Calculated properties

1. AuSn4As2 [P-1]: r2SCAN+rVV10 Au 5d orbital occupancy per atom 9.6, E_F-referenced center of mass of the occupied Au 5d partial DOS -5.13 eV, Sn 5s orbital occupancy per atom 1.6, E_F-referenced center of mass of the occupied Sn 5s partial DOS -6.85 eV, Sn 5p orbital occupancy per atom 2.3, E_F-referenced center of mass of the occupied Sn 5p partial DOS -3.56 eV
2. Li3TaSeS3 [R3m, no. 160]: r2SCAN+rVV10 abs(C_Q) for S 2.77 MHz, highest-frequency S NQR line 1.38 MHz
3. Ir6Zn5Si [Immm, no. 71]: r2SCAN reflectance at 450 nm 46 %, reflectance at 550 nm 43 %, reflectance at 633 nm 40 %, reflectance at 650 nm 40 %
4. AgPS3 [C2/m, no. 12]: r2SCAN + spin-orbit coupling magnitude of the valence-band spin splitting 0.00 meV, valence-band linear Rashba/Dresselhaus spin-splitting coefficient 0.00 eV Å, spin splitting of the conduction band 0.00 meV, k-linear conduction-band spin-splitting coefficient 0.00 eV Å
5. Cs2PbHgO4 [C2, no. 5]: r2SCAN average Bader volume per Cs atom 32.9 Å³, average Bader volume per Pb atom 19.6 Å³, average Bader volume per Hg atom 23.2 Å³, average Bader volume per O atom 16.8 Å³
6. LaNiZn3 [Cmcm, no. 63]: r2SCAN ε′(633 nm) -6.4, imaginary part of the relative permittivity at 633 nm 18
7. Ba2Pd6SiSb [R-3m, no. 166]: r2SCAN unscreened intraband plasma energy 2.95 eV, minimum unscreened ħω_p over polarizations 2.46 eV, position of the lowest plasmon resonance 9.74 eV, percentage of solar radiation absorbed by an opaque slab 51 %, visible light transmittance of a 10 nm film 31 %, energy width ΔE of the hyperbolic window 0.00 eV
8. Ca2MgRh5B2 [P4/mbm, no. 127]: r2SCAN abs(C_Q) for Mg 1.29 MHz, highest-frequency Mg NQR line 0.386 MHz, V_zz at the B nucleus 0.31 ×10²¹ V/m², boron electric field gradient (EFG) asymmetry parameter 0.30, abs(C_Q) for B 0.305 MHz, highest-frequency B NQR line 0.155 MHz
9. Li2AgVCl6 [R3, no. 146]: r2SCAN+U avg. spin mag. moment per V (own + induced) 2 Bohr magnetons
10. SrCaRuO4 [I4mm, no. 107]: r2SCAN average Bader volume per Sr atom 15.9 Å³, average Bader volume per Ca atom 12.5 Å³, average Bader volume per Ru atom 10.0 Å³, average Bader volume per O atom 13.4 Å³
11. Mo2Rh9Ir [P-1, no. 2]: r2SCAN volume per atom 14.0 A^3/atom
12. CrAlP [I4mm]: r2SCAN modulus of elasticity in shear 151 GPa, Young's modulus (Y) 348 GPa, transverse contraction ratio 0.15, mass density 5.00 g/cm3, B 164 GPa, A^U 0.43